DFT results

W [Im-3m, No. 229], random substitution of tungsten by platinum, 3.0 per 100 lattice sites | r2SCAN on PBEsol geometries | approximate relative contribution of tungsten to the PDOS at E_F: 94 % | approximate relative contribution of platinum to the PDOS at E_F: 6 %
Al3Sc [Pm-3m, No. 221], B atoms randomly occupying interstitial sites, 2.9 per 100 lattice sites | r2SCAN on PBEsol geometries | approximate relative contribution of scandium to the PDOS at E_F: 66 % | approximate relative contribution of aluminum to the PDOS at E_F: 31 % | approximate relative contribution of boron to the PDOS at E_F: 3 %
Al [Fm-3m], randomly placed Ag atoms on Al sites, 2.9 per 100 lattice sites | r2SCAN on PBEsol geometries | approximate relative contribution of aluminum to the PDOS at E_F: 93 % | approximate relative contribution of silver to the PDOS at E_F: 7 %
Cu [Fm-3m], randomly placed Cl atoms on Cu sites, 5.8 per 100 lattice sites | r2SCAN on PBEsol geometries | approximate relative contribution of copper to the PDOS at E_F: 97 % | approximate relative contribution of chlorine to the PDOS at E_F: 3 %